Calculated properties

## zinc-blende gallium antimonide, (110) face, thickness t = 10.8 Å
DFT (PBEsol) results
electron affinity: 4.08 eV
lab value: electron affinity = 4.06 eV (single crystal, (110) face, photoelectric threshold minus gap)

## lead selenide (PbSe), nanosheet
DFT (PBEsol) results
electron affinity: 3.25 eV

## carbon (C), O_C center in a sheet, 1 out of 32
DFT (r2SCAN) results
electron affinity: 3.49 eV

## CuBS2 in I-42d, (110) face, thickness t = 3.6 Å
DFT (PBE) results
electron affinity: 3.74 eV

## barium yttrium tantalate (Ba2YTaO6) in Fm-3m, (110) face, thickness t = 11.9 Å
DFT (r2SCAN) results
electron affinity: 2.54 eV

## Hf3S5Te, sheet
RPBE results
remark: doubtful
electron affinity: 4.80 eV

## cristobalite-like germanium diselenide in I-42d, (110) face, thickness t = 10.2 Å
optB86b-vdW results
electron affinity: 4.77 eV

## silicon-I, (111) face, 15.7 Å film with H-terminated surfaces
HSEsol results
electron affinity: 3.71 eV